{"formula": "(0001) face of beta-Si3N4 bearing 6.0 OH and 6.0 NH species per square nanometre", "case": "C atom (in C16H40N4Ta, which has no bond to the surface; bonded to 3 H and C; one of 9 alike) of reacted Ta(NtBu)(NEt2)3 (turned into C16H40N4Ta (with H from the slab, with no bond to the surface)), 0.67 nm⁻² coverage", "xc": "r²SCAN+rVV10", "remark": "the surface is metastable, as it has a lower form; other products may be lower", "C–H bond length [Å]": 1.09, "interatomic distance between bonded C atoms [Å]": 1.53, "vertical position with respect to the top non-H surface atom prior to adsorption [Å]": 7.1}
{"formula": "hydroxylated monoclinic HfO2(-111), with 2.3 terminal OH and 2.3 bridging OH per nm²", "case": "C atom (in C6H14O2Ti; bonded to 3 H and C; 3.6 Å above the adsorbate-free surface's top heavy atom; one of 2 alike) of the adsorbed product of the step O-H* + O-Ti(OiPr)3* → (O)2Ti(OiPr)2* + iPrOH (earlier: Ti(OiPr)4 binds at O-H and loses OiPr as iPrOH), coverage 0.76 per nm²", "xc": "r²SCAN+rVV10", "remark": "the product may have lower forms", "C–H bond length [Å]": 1.09, "interatomic distance between bonded C atoms [Å]": 1.52}
{"formula": "hydroxylated α-Al2O3(0001), with 15.3 bridging OH per nm²", "case": "C atom (bonded to H, O and 2 C; one of 3 alike) of intact adsorbed Al(OiPr)3, coverage 0.73 per nm²", "xc": "r²SCAN+rVV10", "C–H bond length [Å]": 1.10, "C–O bond length [Å]": 1.42, "interatomic distance between bonded C atoms [Å]": 1.52, "vertical position with respect to the top non-H surface atom prior to adsorption [Å]": 3.5}
{"formula": "hydroxylated monoclinic ZrO2(-111), with 4.5 bridging OH per nm²", "case": "C atom (bonded to H, O and 2 C) of intact adsorbed AlMe2(OiPr), coverage 0.75 per nm²", "xc": "r²SCAN+rVV10", "remark": "a bond of the surface opens", "C–H bond length [Å]": 1.10, "C–O bond length [Å]": 1.45, "interatomic distance between bonded C atoms [Å]": 1.52, "vertical position with respect to the top non-H surface atom prior to adsorption [Å]": 1.8}
{"formula": "bare W(110)", "case": "C atom (bonded to H, O and C, and to 2 W of the surface) of intact adsorbed butanal, coverage 0.88 per nm²", "xc": "r²SCAN+rVV10", "C–H bond length [Å]": 1.15, "C–O bond length [Å]": 1.44, "interatomic distance between bonded C atoms [Å]": 1.51, "minimum C–W bond distance to the substrate [Å]": 2.24, "C-W bond length to surface (max) [Å]": 2.36, "vertical position with respect to the top non-H surface atom prior to adsorption [Å]": 1.7}
{"formula": "Si0.5Ge0.5(100) with Si–OH and Ge–H on every dimer, alternating sides along the dimer row", "case": "C atom (in C2H6In; bonded to 3 H and In; one of 2 alike) of the adsorbed product of the step O-H* + InMe3 → O-InMe2* + CH4, 0.82 nm⁻² coverage", "xc": "r²SCAN+rVV10", "remark": "one random arrangement of the alloy; the product may have lower forms", "C–H bond length [Å]": 1.09, "C–In bond length [Å]": 2.13, "vertical position with respect to the top non-H surface atom prior to adsorption [Å]": 2.1}
{"formula": "bixbyite In2O3 exposing an adsorbate-free (111) plane", "case": "C atom (bonded to 3 H and O) of intact adsorbed MeOH, 0.56 nm⁻² coverage", "xc": "r²SCAN+rVV10", "C–H bond length [Å]": 1.09, "C–O bond length [Å]": 1.44, "vertical position with respect to the top non-H surface atom prior to adsorption [Å]": 2.2}
{"formula": "amorphous InGaZnO4 with 6.9 OH per nm²", "case": "C atom (in C7H11NZr; bonded to H, 2 C and Zr; one of 5 alike) of the adsorbed product of the step O-H* + O-Zr(C5H5)(NMe2)2* → (O)2Zr(C5H5)(NMe2)* + HNMe2 (earlier: ZrCp(NMe2)3 binds at O-H and loses NMe2 as HNMe2), coverage 0.86 per nm²", "xc": "r²SCAN+rVV10", "remark": "one small patch, and a learned potential made the glass; the surface is metastable, as it has a lower form; the product may have lower forms", "C–H bond length [Å]": 1.08, "lower end of the C–C bond-length range [Å]": 1.41, "longest C–C bond length [Å]": 1.42, "C–Zr bond length [Å]": 2.57, "vertical position with respect to the top non-H surface atom prior to adsorption [Å]": 2.7}
{"formula": "bare Ru(0001)", "case": "C atom (bonded to H and 2 C, and to Ru of the surface; one of 4 alike) of intact adsorbed HfCp2Cl2, coverage 0.99 per nm²", "xc": "r²SCAN+rVV10", "remark": "partly dissociated, with a bond stretched by over 18%", "C–H bond length [Å]": 1.08, "lower end of the C–C bond-length range [Å]": 1.43, "longest C–C bond length [Å]": 1.45, "distance from adsorbate C to the bonded surface Ru atom [Å]": 2.18, "vertical position with respect to the top non-H surface atom prior to adsorption [Å]": 2.2}
{"formula": "clean (110) face of TiO2 in the rutile structure", "case": "C atom (in CH3; bonded to 3 H, and to Ti of the surface) of the adsorbed product of the step InMe3 → InMe2* + Me*, 0.87 nm⁻² coverage", "xc": "r²SCAN+rVV10", "remark": "the product may have lower forms", "C–H bond length [Å]": 1.09, "distance from adsorbate C to the bonded surface Ti atom [Å]": 2.07, "vertical position with respect to the top non-H surface atom prior to adsorption [Å]": 1.2}
{"formula": "Ge(100)-(2×1), with one H on each dimer atom", "case": "C atom (in C2H5Zn; bonded to 3 H and C) of the adsorbed product of the step Ge-H* + ZnEt2 → Ge-ZnEt* + C2H6, coverage 0.78 per nm²", "xc": "r²SCAN+rVV10", "remark": "the product may have lower forms", "C–H bond length [Å]": 1.09, "interatomic distance between bonded C atoms [Å]": 1.53, "vertical position with respect to the top non-H surface atom prior to adsorption [Å]": 3.3}
{"formula": "bare MgO(100)", "case": "C atom (in C5HF6O2; bonded to H and 2 C) of reacted hexafluoroacetylacetone (enol) (split into C5HF6O2 (on Mg) and H (on O)), coverage 0.71 per nm²", "xc": "r²SCAN+rVV10", "remark": "other products may be lower", "C–H bond length [Å]": 1.08, "interatomic distance between bonded C atoms [Å]": 1.41, "vertical position with respect to the top non-H surface atom prior to adsorption [Å]": 2.7}